Calculated properties

LaHfNi2Ge2 (P-3m1) / r2SCAN meta-GGA / phonon contribution to the basal-plane electrical resistivity at 300 K 46.27 μΩ·cm / phonon-induced electrical resistivity in the c direction at 300 K 51.67 μΩ·cm / EPC constant λ 0.548 / electron mean free path at 300 K 4.744 nm